Simulation summary

When the gas-phase reaction TeHMe → Te + CH4 is calculated with ωB97M-V//PBE0-D3(BJ) (remark: not checked against measurements; the products need a change of spin), the one-step activation enthalpy at 298 K is 167.2 kJ mol⁻¹, the activation Gibbs energy ΔG‡ at 298 K and 1 bar for a single step is 168 kJ mol⁻¹, the activation Gibbs energy ΔG‡ at 500 K and 1 bar for a single step is 168 kJ mol⁻¹ and the activation Gibbs energy ΔG‡ at 700 K and 1 bar for a single step is 169 kJ mol⁻¹. We ran r2SCAN+rVV10//rev-vdW-DF2 on the reaction SiClF3* → SiClF2* + F* on Si-terminated hexagonal MoSi2(10-11) (remark: the same calculation in rev-vdW-DF2 missed its lab check) and found that its energy barrier for the surface reaction from the adsorbed initial state is 1.03 eV and its transition-state energy relative to the gas-phase reactant is 0.73 eV. We ran r2SCAN+rVV10 on a C atom (in C4H12NO3Si; bonded to 3 H and Si) of the adsorbed product of the step O-SiMe2(NMe2)* + O3 → O-SiMe(NMe2)(CH2-OOOH)* (earlier: SiMe2(NMe2)2 binds at O-H and loses NMe2 as HNMe2) on (101) surface of α-cristobalite SiO2 with a single-silanol density of 4.9 nm⁻² (0.61 nm⁻² coverage) (remark: the product may have lower forms) and found that its C-H bond distance is 1.09 Å, its C-Si bond distance is 1.85 Å and its height along the surface normal, measured from the adsorbate-free slab's topmost heavy atom is 2.6 Å. We ran r2SCAN-D4//ωB97X-D3(BJ) on the gas-phase dissociative electron attachment e⁻ + ZnMeEt → ZnMe⁻ + C2H5 (remark: not checked against measurements) and found that its thermodynamic energy threshold E_thr at 0 K is 1.91 eV. We ran PBEsol on HSE06 geometries on a vacancy of O in monoclinic HfO2 (P21/c) (charge -1, spin 1/2, on the O site with 4 Hf at a mean 2.20 Å, about C1 symmetry, nucleus: Hf with 6 O at 2.08 to 2.26 Å, with the most spin) (remark: hardly checked against measurements for such a metal; the orbital term is left out, and may be large; the isotropic part lacks core polarization) and found that its Hf-177 isotropic HFCC is -4.43 MHz and its axial hyperfine constant b of hafnium-177 with A∥ = a + 2b is 6.29 MHz. We ran transition-state theory on optB88-vdW//r2SCAN+rVV10 on (dimethylamino)trimethylsilane adsorbed on silicon (100) surface, 2×1 dimer reconstruction, with one hydrogen atom on each dimer atom (surface cell area 1.18 nm²) (remark: not checked against measurements) and found that its base-10 logarithm of the rate constant for desorption of the intact molecule in s⁻¹ at 150 °C is 10.9, its base-10 logarithm of the rate constant for desorption of the intact molecule in s⁻¹ at 250 °C is 12.0 and its base-10 logarithm of the rate constant for desorption of the intact molecule in s⁻¹ at 350 °C is 12.8. We ran rev-vdW-DF2 on the reaction Pt(acac)2(g) + 3 SiH2Cl2(g) → PtSi(s) + 2 CH3C(O)CHCCH2(g) + 2 SiCl2(g) + H2(g) + 2 HCl(g) + 2 H2O(g) (acac: acetylacetonate) (remark: this method missed its lab check, putting depositions too far uphill) and found that its reaction energy from total electronic energies is 5.16 eV, its free energy change of the reaction at 200 °C, 1 bar of each gas is 0.99 eV, its free energy change of the reaction at 300 °C, 1 bar of each gas is 0.19 eV and its free energy change of the reaction at 400 °C, 1 bar of each gas is -0.62 eV. When the gas-phase dissociative electron attachment e⁻ + PtBr(CO)2 → Pt(CO)2⁻ + Br is calculated with B2GP-PLYP-D3(BJ)//ωB97X-D3(BJ) (remark: not checked against measurements), the thermodynamic energy threshold E_thr at 0 K is 0.63 eV. When a H monomer on bare AlN(10-10) is calculated with transition-state theory on HSE06//r2SCAN+rVV10 with r2SCAN+rVV10's prefactor (remark: the same calculation in r2SCAN+rVV10 missed its lab check on barriers), the hopping rate per path in the easiest direction at 25 °C is 7.2e-14 s⁻¹, the hopping rate per path in the easiest direction at 100 °C is 1.5e-08 s⁻¹, the hopping rate per path in the easiest direction at 250 °C is 0.018 s⁻¹ and the hopping rate per path in the easiest direction at 400 °C is 46 s⁻¹. We ran r2SCAN+rVV10 on the reaction H* + H* → H2(g) (recombinative desorption) at neighbouring atoms of two dimers in one row (Si-H and Si-H) on H-covered Si0.75Ge0.25(001)-2×1, strained to the lattice of Si (−1.0%) (2.36 nm² cell) (remark: one random arrangement of the alloy) and found that its TS distance between the two H atoms that become bonded is 0.79 Å, its transition-state interatomic distance of the Si–H bond broken in the reaction, smaller of two values is 2.32 Å, its transition-state interatomic distance of the Si–H bond broken in the reaction, larger of two values is 2.33 Å and its lower bound on ν‡ (imaginary mode, absolute value) is 287 cm^-1. We ran r2SCAN + spin-orbit coupling + Boltzmann transport with a constant mean free path on SrNiIn4 (Cmcm) (r2SCAN structure, axes a < c < b) (remark: the same calculation in r2SCAN missed its lab check) and found that its ordinary R_H (B ∥ a, B → 0, 295 K) is -1.61 ×10⁻¹⁰ m³/C, its low-field Hall coefficient R_0 for H ∥ b at T = 295 K is 0.019 ×10⁻¹⁰ m³/C, its low-field ordinary Hall coefficient R_H at 295 K for B ∥ c is 2.10 ×10⁻¹⁰ m³/C and its direction-averaged ordinary low-field Hall coefficient R_H at 295 K (negative for electrons) is 0.172 ×10⁻¹⁰ m³/C. When a nearest-neighbor C_Si–Al_Si pair in beta-trisilicon tetranitride (spin-1/2 center with charge 0 and roughly C1 symmetry) is calculated with HSE06, the spin population summed over all Al atoms is 0.00 electrons, the spin population summed over all C atoms is 0.00 electrons, the spin population summed over all N atoms is 0.98 electrons and the spin population summed over all Si atoms is 0.02 electrons.